binary-encounter-Bethe (BEB) theory on Hartree-Fock orbitals with an ωB97M-V threshold gives gaseous Sn(NH2) (name: amidotin) (remark: not checked against measurements) a peak total electron-impact ionization cross section of 7.54 Å² and an electron energy at the peak of the ionization cross section of 54 eV.
r2SCAN+rVV10//rev-vdW-DF2 predicts that the reaction SiHN(C(CH3)(NCH3))(CH3)* → SiN(C(CH3)(NCH3))(CH3)* + H* on Ni(111) (remark: the same calculation in rev-vdW-DF2 missed its lab check) has an activation barrier from the adsorbed reactant of 0.44 eV.
DFT-PBEsol predicts that m-Hf0.5Zr0.5O2 (P21/c) (epitaxially strained to the (011) plane of the polar phase at -3% biaxial strain, in its own lowest-energy orientation, single Hf16Zr16O64 SQS) (remark: not checked against measurements) has a calculated band gap of 3.94 eV.
rev-vdW-DF2 predicts that the band of the As-H stretch of AsH2 bonded to Si (the higher in wavenumber of 2 such; one mode per cell) at the reacting site after the step AsH3(g) → AsH2* + H* (at the two atoms of one dimer (bare Si and bare Ge)) on clean Si(001)-2×1 (2.4 nm² cell) (remark: the product may have lower forms) has a harmonic wavenumber of 2054 cm-1.